| Compound | Symmetry | System | Functional | Result |
|---|---|---|---|---|
| IrSbP | No. 14 | +1.5% biaxial strain in the (001) plane | r2SCAN meta-GGA | largest P–ligand distance in the first coordination shell 2.583 angstrom; ε⊥ (normal to the (001) plane) -0.721 % |
| KRbMg3GeP4 | No. 3 | -1.2% uniaxial strain along [001] | HSE06 hybrid DFT | largest P–ligand distance in the first coordination shell 2.673 angstrom; mean transverse normal strain 0.305 % |
| CoPS | Pmn21 | -1% uniaxial strain along [100] | HSE06 hybrid DFT | largest P–ligand distance in the first coordination shell 2.222 angstrom; mean transverse normal strain 0.217 % |
| alpha-WP2 | - | -1.5% uniaxial strain along [100] | r2SCAN meta-GGA | largest P–ligand distance in the first coordination shell 2.724 angstrom; mean transverse normal strain 0.314 % |
| B3PAsSb | No. 44 | at 6 GPa | r2SCAN meta-GGA | largest P–ligand distance in the first coordination shell 2.001 angstrom; (V − V0)/V0 -4.019 % |
| AlB3P2Sb2 | No. 35 | at 12 GPa | r2SCAN meta-GGA | largest P–ligand distance in the first coordination shell 2.223 angstrom; (V − V0)/V0 -9.169 % |
| ordered AlP0.5As0.25Sb0.25 | No. 38 | -1.5% biaxial strain in the (001) plane | r2SCAN meta-GGA | largest P–ligand distance in the first coordination shell 2.430 angstrom; ε⊥ (normal to the (001) plane) 1.404 % |
| ordered In0.6Al0.4P0.6As0.4 | No. 44 | +2% biaxial strain in the (001) plane | HSE06 hybrid DFT | largest P–ligand distance in the first coordination shell 2.567 angstrom; ε⊥ (normal to the (001) plane) -2.140 % |
| AgPS | No. 62 | - | r2SCAN meta-GGA | largest P–ligand distance in the first coordination shell 2.408 angstrom |
| ordered Ga0.4Al0.6P0.8As0.2 | No. 44 | at 2 GPa | HSE06 hybrid DFT | largest P–ligand distance in the first coordination shell 2.361 angstrom; (V − V0)/V0 -2.187 % |
| MnP-type WP | - | +1% uniaxial strain along [100] | r2SCAN meta-GGA | largest P–ligand distance in the first coordination shell 2.838 angstrom; mean transverse normal strain -0.276 % |
| B3NP2 | No. 44 | +1.2% uniaxial strain along [001] | r2SCAN meta-GGA | largest P–ligand distance in the first coordination shell 1.973 angstrom; mean transverse normal strain -0.215 % |
| ordered Al0.5In0.5P0.25As0.25Sb0.5 | No. 42 | +2% uniaxial strain along [100] | HSE06 hybrid DFT | largest P–ligand distance in the first coordination shell 2.587 angstrom; mean transverse normal strain -0.511 % |
| GaAl2P3 | No. 44 | at 2 GPa | r2SCAN meta-GGA | largest P–ligand distance in the first coordination shell 2.351 angstrom; (V − V0)/V0 -2.099 % |
| Al3Ga2PAs4 | Imm2 | at 2 GPa | HSE06 hybrid DFT | largest P–ligand distance in the first coordination shell 2.381 angstrom; (V − V0)/V0 -2.428 % |
| AlB5P5As | No. 6 | -1% uniaxial strain along [010] | r2SCAN meta-GGA | largest P–ligand distance in the first coordination shell 2.263 angstrom; mean transverse normal strain 0.141 % |
| black P | Cmce | -2.25% uniaxial strain along [100] | r²SCAN+D3(BJ) | largest P–ligand distance in the first coordination shell 2.251 angstrom; mean transverse normal strain 0.860 % |
| ordered SrRu2SiAs0.5P0.5 | No. 38 | -2% uniaxial strain along [010] | r2SCAN meta-GGA | largest P–ligand distance in the first coordination shell 2.301 angstrom; mean transverse normal strain 0.599 % |
| ordered K0.5Na0.5Mg0.25Zn0.75P | No. 42 | +1% uniaxial strain along [100] | HSE06 hybrid DFT | largest P–ligand distance in the first coordination shell 2.581 angstrom; mean transverse normal strain -0.339 % |
| Al2NP | No. 8 | -3% uniaxial strain along [100] | r2SCAN meta-GGA | largest P–ligand distance in the first coordination shell 2.354 angstrom; mean transverse normal strain 0.670 % |
| AlBP2 | No. 31 | - | r2SCAN meta-GGA | largest P–ligand distance in the first coordination shell 2.083 angstrom |
| Al3GaP2As2 | Amm2 | -1.6% uniaxial strain along [100] | r2SCAN meta-GGA | largest P–ligand distance in the first coordination shell 2.387 angstrom; mean transverse normal strain 0.377 % |
| PdP2 | No. 15 | -2.4% uniaxial strain along [001] | HSE06 hybrid DFT | largest P–ligand distance in the first coordination shell 2.333 angstrom; mean transverse normal strain 0.693 % |
| PNO | No. 24 | -0.8% uniaxial strain along [100] | r2SCAN meta-GGA | largest P–ligand distance in the first coordination shell 1.595 angstrom; mean transverse normal strain 0.028 % |